Calculated properties

Compound & Symmetry & Case & Method & Remark & Result \\
\hline
L12 Pt3Sn & - & substitutional tungsten impurity at the tin site (WSn), 1/8 substitution & optB88-vdW & doubtful: it includes the strain energy of another functional's geometry & substitution energy 0.25 eV \\
MgGa & Cmcm & (001) surface, 10.3 Å film & TM & doubtful: it includes the strain energy of another functional's geometry & surface energy per unit area 1.11 J/m² \\
tetragonal Ge2Si3Sn & I-4m2, tetragonal & (100) surface plane, 6.0 Å layer with hydrogen surface passivation & HISS & - & calculated direct band gap 1.893 eV \\
cubic Ca2PdPt & Fm-3m, cubic & (110) surface plane, film thickness 4.9 Å & r2SCAN+SOC & - & vacuum work function 2.97 eV \\